skutterudite RhSb$_{3}$ was studied in HSEsol, where its calculated bandgap equals 0.19 eV. Rb$_{2}$Ca$_{2}$AsSb [P4mm, #99] (+1.5% biaxial strain in the (001) plane) was studied in MACE-MPA-0 (machine-learned potential), where its elastic strain energy equals 1.722 meV per atom and its average in-plane normal stress (+ tensile, − compressive) equals 0.481 GPa. Within PET-OMAD-S (machine-learned potential), YSc$_{2}$InN$_{4}$ [Cccm, #66] is found to have a compression modulus of 181 GPa. Ni4Bi3Sb [P-6m2] (-3% uniaxial strain along [1-100]) was studied in PET-MAD-S 1.6 (machine-learned potential), where its cell volume per atom equals 18.6 Å³/atom. Within HSE06@PBE, HfZrSn2Se8 [C2] (remark: doubtful: the step to a band edge, which was taken from another method's bands, may not hold here) is found to have a calculated lowest direct bandgap of 1.740 eV. Within SevenNet-0 (machine-learned potential), trigonal Cd3SSeTe [P3m1] is found to have a softest optical mode frequency at q = 0 (negative if unstable) of 28.85 cm⁻¹. Within PBEsol, LaBiAl$_{2}$O$_{6}$ [I$\bar{4}$2m, #121] (+0.75% uniaxial strain along [100]) is found to have a cell volume per atom of 10.8 Å³/atom. Within vdW-DF-cx, NbTe$_{2}$ [R3m, #160] is found to have a DOS near E$_{F}$ (about ±0.2 eV) of 0.896 states/eV per atom, a Fermi velocity averaged over the Fermi surface of 2.551 10⁵ m/s, a Drude plasma energy ħω_p averaged over directions of 2.680 eV, an ω$_{p}$ (basal plane) of 3.233 eV, a Drude plasma energy ħω_p along the c axis of 0.806 eV and a (ρλ)_avg over directions of 19.46 10⁻¹⁶ Ω m². Zr$_{3}$AlN [Pm$\bar{3}$m, #221] was studied in PBEsol, where its ρ$_{calc}$ equals 6.068 g/cm3, its avg. NN distance r$_{NN}$ equals 2.391 Å, its lattice constant a equals 4.416 Å and its average of the 2 shortest interatomic distances from the Zr site equals 2.208 Å. ScTlS$_{2}$ [P6$_{3}$/mmc, #194] was studied in PW91 (remark: doubtful), where its electron effective mass equals 1.42 mₑ. ordered W$_{0.5}$Mo$_{0.5}$N [P$\bar{6}$m2, #187] (+2% biaxial strain in the (0001) plane) was studied in PBE, where its lattice constant a equals 2.930 Å, its c-axis length equals 5.695 Å, its ρ$_{calc}$ equals 12.07 g/cm3, its avg. NN distance r$_{NN}$ equals 2.196 Å, its shortest center-to-vertex distance in the W coordination polyhedron equals 2.181 Å and its maximum distance from W to its first-shell neighbors equals 2.181 Å. Within GFN1-xTB (tight binding), ordered Sn$_{0.125}$Si$_{0.875}$ [P$\bar{4}$3m, #215] (on the lattice of GeSi7) is found to have a compression modulus of 100 GPa.